DFT results

According to transition-state theory on r²SCAN+rVV10, the reaction [C4H9O3P]H* + Hf(NEtMe)4 → [C4H9O3P]Hf(NEtMe)3* + HNEtMe (Hf(NEtMe)4 = tetrakis(ethylmethylamido)hafnium) at a full inhibitor layer of butylphosphonic acid (bound by BuPO3H2 + OH* → PC4H10O3* + H2O; 3.4 per nm²), less one molecule per cell, on OH-terminated amorphous SiO2 (4.1 OH nm⁻²) (1.45 nm² cell, gas at 10 Pa) (remark: not checked against measurements; a chelated product may be lower; an upper limit; one patch of a glass that a learned potential made; the slab has a lower form; with estimated vibrations) has a log10 of the net rate per site in s⁻¹, ignoring competing reactions (150 °C) of 4.1, a log10 of the net rate per site in s⁻¹, ignoring competing reactions (250 °C) of 4.1 and a log10 of the net rate per site in s⁻¹, ignoring competing reactions (350 °C) of 4.0.